Simulation summary

compound  symmetry  system  method  remark  result
Hf3Co2Cu  #123  -  r2SCAN meta-GGA  -  average DOS within approximately ±0.2 eV of the Fermi level 0.819 states/eV per atom
Ti3Si  #139  -  BEEF-vdW  -  average DOS within approximately ±0.2 eV of the Fermi level 0.968 states/eV per atom; average band velocity magnitude at EF 2.487 10⁵ m/s
Nb4Au  C2/m  -  DFT-LDA  -  average DOS within approximately ±0.2 eV of the Fermi level 0.923 states/eV per atom
Pd5Ge2Si3  #123  keeping the Ru5Ge2Si3 lattice  DFT-LDA  -  average DOS within approximately ±0.2 eV of the Fermi level 0.296 states/eV per atom
Ti2SiSb3  P-4m2  -  DFT-LDA  -  average DOS within approximately ±0.2 eV of the Fermi level 0.394 states/eV per atom
PtAg3  #221  biaxially strained by +2% in the (111) plane, cell otherwise fixed  r2SCAN meta-GGA  -  average DOS within approximately ±0.2 eV of the Fermi level 0.280 states/eV per atom; average band velocity magnitude at EF 10.04 10⁵ m/s; ΔE vs. the undeformed cell 11.79 meV per atom; half-trace of the in-plane stress tensor (compression negative) 5.354 GPa
Ba2NbO4  I4/mmm  -  r2SCAN meta-GGA  -  average DOS within approximately ±0.2 eV of the Fermi level 0.414 states/eV per atom
HfTiCSb  P63mc  -  DFT-LDA  -  average DOS within approximately ±0.2 eV of the Fermi level 0.568 states/eV per atom
NbWAl  #63  -  r2SCAN+SOC  -  average DOS within approximately ±0.2 eV of the Fermi level 0.357 states/eV per atom
Ta2HfSi2C5  #156  -  r2SCAN meta-GGA  -  average DOS within approximately ±0.2 eV of the Fermi level 0.251 states/eV per atom
DyCu4In  #216  -  DFT (PBEsol)  doubtful  average DOS within approximately ±0.2 eV of the Fermi level 1.575 states/eV per atom
ErMnNi4  #216  -  r2SCAN meta-GGA  -  average DOS within approximately ±0.2 eV of the Fermi level 0.738 states/eV per atom; DOS spin polarization near EF -66.66 %; maximum local spin moment 4.056 Bohr magnetons
W2V2CN3  #6  -  DFT-LDA  -  average DOS within approximately ±0.2 eV of the Fermi level 0.444 states/eV per atom
CaSn2  Fd-3m  -  LDA (VWN)  doubtful  average DOS within approximately ±0.2 eV of the Fermi level 0.236 states/eV per atom
NiCu3Al2  #65  -  LDA (VWN)  -  average DOS within approximately ±0.2 eV of the Fermi level 0.365 states/eV per atom
In4NAs3  Amm2  -2.25% biaxial strain in the (001) plane, other dimensions held  MS2  -  average DOS within approximately ±0.2 eV of the Fermi level 0.139 states/eV per atom
BaCuZnAl  R3m  -  r2SCAN meta-GGA  -  average DOS within approximately ±0.2 eV of the Fermi level 0.539 states/eV per atom; average band velocity magnitude at EF 4.742 10⁵ m/s
Li3Al  #225  -  DFT (PBEsol)  -  average DOS within approximately ±0.2 eV of the Fermi level 0.412 states/eV per atom; average band velocity magnitude at EF 8.069 10⁵ m/s
Ta2Au2In  #139  keeping the Ta2Rh2In lattice  r2SCAN meta-GGA  -  average DOS within approximately ±0.2 eV of the Fermi level 0.915 states/eV per atom; direction-averaged Drude plasma frequency 5.073 eV; basal-plane Drude plasma energy ħω_p 5.552 eV; unscreened plasma frequency along c 3.946 eV; mean ρ0 × λ over crystal directions 9.355 10⁻¹⁶ Ω m²; ρλ figure of merit for basal-plane transport 7.748 10⁻¹⁶ Ω m²
In3P2As  P-3m1  -  r2SCAN+D3(BJ)  -  average DOS within approximately ±0.2 eV of the Fermi level 0.449 states/eV per atom
Ga2AlPSb2  P3m1  -  SCAN  -  average DOS within approximately ±0.2 eV of the Fermi level 0.037 states/eV per atom
GaGe5  P-6m2  -  r2SCAN+SOC  -  average DOS within approximately ±0.2 eV of the Fermi level 0.434 states/eV per atom
TiNbGe  #59  keeping the TiMoGe lattice  r2SCAN meta-GGA  -  average DOS within approximately ±0.2 eV of the Fermi level 0.673 states/eV per atom
Lu4O  Pm-3m  -  OFR2  -  average DOS within approximately ±0.2 eV of the Fermi level 1.230 states/eV per atom
Y4Te3  #166  -  DFT-LDA  -  average DOS within approximately ±0.2 eV of the Fermi level 0.606 states/eV per atom
In2BiSe  #166  -  OFR2  -  average DOS within approximately ±0.2 eV of the Fermi level 0.383 states/eV per atom; average band velocity magnitude at EF 8.901 10⁵ m/s
Ti3FeRh2  P4/mmm  on the lattice of Zr3FeRh2  WC  -  average DOS within approximately ±0.2 eV of the Fermi level 1.101 states/eV per atom; DOS spin polarization near EF 13.21 %; maximum local spin moment 1.679 Bohr magnetons
TiZr3  #25  -  rVV10  -  average DOS within approximately ±0.2 eV of the Fermi level 1.140 states/eV per atom
Mg2NiZn3  R-3m  -  r2SCAN meta-GGA  -  average DOS within approximately ±0.2 eV of the Fermi level 0.301 states/eV per atom
Mg2TiCu  #139  keeping the Mg2ZrCu lattice  DFT-LDA  -  average DOS within approximately ±0.2 eV of the Fermi level 0.669 states/eV per atom
TaPtCu4  #216  -  DFT (PBEsol)  -  average DOS within approximately ±0.2 eV of the Fermi level 0.545 states/eV per atom; VRH shear modulus G 99.65 GPa; VRH Young's modulus 260.2 GPa; single-crystal elastic constant C11 353.1 GPa; single-crystal elastic constant C12 157.9 GPa; single-crystal elastic constant C44 101.1 GPa
ZrNbRuC  #187  -  HSE06 hybrid DFT  -  average DOS within approximately ±0.2 eV of the Fermi level 0.482 states/eV per atom